FeRu in #123 | HSE06 | calculated energy gap: 0.00 eV
YHfNi in #129 | r2SCAN | principal component of the electric field gradient at the nickel site: -2.29 ×10²¹ V/m² | quadrupole asymmetry parameter for nickel: 0.00 | size of the Ni NMR quadrupolar coupling CQ: 8.96 MHz | highest zero-field quadrupole resonance frequency of the Ni nuclei: 4.48 MHz
K2Rh3S4 in #69 | r2SCAN | principal component of the electric field gradient at the potassium site: -0.89 ×10²¹ V/m² | quadrupole asymmetry parameter for potassium: 0.10 | size of the K NMR quadrupolar coupling CQ: 1.29 MHz | highest zero-field quadrupole resonance frequency of the K nuclei: 0.647 MHz | principal component of the electric field gradient at the sulfur site: -4.98 ×10²¹ V/m² | quadrupole asymmetry parameter for sulfur: 0.07
Mg2Rh3Ga2 in #12 | r2SCAN | N_4d(EF) of Rh in states/(eV·Rh atom): 0.48 | N_4s(EF) of Ga in states/(eV·Ga atom): 0.051 | N_4p(EF) of Ga in states/(eV·Ga atom): 0.39